## MoCo8 (space group #139)
PET-OMat-S (machine-learned potential) results
shear modulus (Hill average): 95.94 GPa
Young's modulus (Hill average): 243.7 GPa
elastic constant C11: 338.1 GPa
elastic constant C12: 46.79 GPa
elastic constant C13: 141.8 GPa
elastic constant C33: 252.2 GPa

## NaTlCaS2 (space group #12)
PET-OMAD-S+D3(BJ) (machine-learned potential) results
shear modulus (Hill average): 17.03 GPa
Young's modulus (Hill average): 45.12 GPa
Poisson's ratio (Hill average): 0.325
longitudinal speed of sound in a polycrystal: 3.767 km/s
transverse speed of sound in a polycrystal: 1.919 km/s
elastic Debye temperature: 222.5 K

## ScNb5 (space group #65)
PET-MAD-S 1.6 (machine-learned potential) results
shear modulus (Hill average): 22.68 GPa
Young's modulus (Hill average): 63.92 GPa
Poisson's ratio (Hill average): 0.409
longitudinal speed of sound in a polycrystal: 4.433 km/s
transverse speed of sound in a polycrystal: 1.736 km/s
elastic Debye temperature: 220.6 K

## FeCo2Sn4 (space group #139)
DFT (r2SCAN) results
remark: doubtful
shear modulus (Hill average): 20.56 GPa
Young's modulus (Hill average): 57.56 GPa
elastic constant C11: 159.1 GPa
elastic constant C12: 59.01 GPa
elastic constant C13: 65.54 GPa
elastic constant C33: 163.9 GPa

## NiCuTe (space group #129)
MACE-MPA-0 (machine-learned potential) results
shear modulus (Hill average): 16.87 GPa
Young's modulus (Hill average): 46.73 GPa
elastic constant C11: 108.2 GPa
elastic constant C12: 37.89 GPa
elastic constant C13: 52.22 GPa
elastic constant C33: 109.7 GPa

## Cu2TlAlS3Se (space group P1)
DFT (PBEsol) results
shear modulus (Hill average): 26.47 GPa
Young's modulus (Hill average): 70.86 GPa
Poisson's ratio (Hill average): 0.339
longitudinal speed of sound in a polycrystal: 4.490 km/s
transverse speed of sound in a polycrystal: 2.218 km/s
elastic Debye temperature: 270.5 K

## ordered CsLaS0.5Se1.5 (space group #156)
PET-MAD-S 1.6 (machine-learned potential) results
shear modulus (Hill average): 20.71 GPa
Young's modulus (Hill average): 51.53 GPa
elastic constant C11: 64.11 GPa
elastic constant C12: 20.05 GPa
elastic constant C13: 18.96 GPa
elastic constant C33: 58.51 GPa

## ordered Hf0.8Zr0.2S1.2Se0.8 (space group #156)
PET-MAD-S 1.6+D3(BJ) (machine-learned potential) results
shear modulus (Hill average): 22.89 GPa
Young's modulus (Hill average): 56.61 GPa
elastic constant C11: 130.2 GPa
elastic constant C12: 25.27 GPa
elastic constant C13: 9.46 GPa
elastic constant C33: 36.56 GPa

## CdHgSeTe (space group P3m1)
DFT (PBEsol) results
shear modulus (Hill average): 13.56 GPa
Young's modulus (Hill average): 37.00 GPa
elastic constant C11: 64.82 GPa
elastic constant C12: 39.06 GPa
elastic constant C13: 31.65 GPa
elastic constant C33: 74.65 GPa

## NiCu3Al4 (space group #123)
MACE-MPA-0 (machine-learned potential) results
remark: doubtful: it relaxed to a cell whose proportions differ from the given one's by over 8%
shear modulus (Hill average): 35.21 GPa
Young's modulus (Hill average): 96.29 GPa
elastic constant C11: 164.5 GPa
elastic constant C12: 112.8 GPa
elastic constant C13: 115.5 GPa
elastic constant C33: 116.0 GPa

## CaPdAl6 (space group P4/mmm)
MACE-MPA-0 (machine-learned potential) results
shear modulus (Hill average): 34.74 GPa
Young's modulus (Hill average): 90.24 GPa
elastic constant C11: 112.5 GPa
elastic constant C12: 44.47 GPa
elastic constant C13: 59.70 GPa
elastic constant C33: 124.9 GPa

## LiCuInAlS4 (space group #82)
revPBE0 results
shear modulus (Hill average): 25.41 GPa
Young's modulus (Hill average): 65.91 GPa
elastic constant C11: 72.44 GPa
elastic constant C12: 40.92 GPa
elastic constant C13: 45.17 GPa
elastic constant C33: 81.63 GPa